Computed values

Within PET-MAD-S 1.6 (machine-learned potential), Al<sub>3</sub>PbSr<sub>2</sub>Ge<sub>3</sub>H<sub>3</sub> in R3, No. 146 (remark: doubtful: the cell and its end members may not have kept one structure) is found to have an energy of mixing from SrAlGeH and PbAlGeH in the P3m1 structure of 9.010 meV/atom.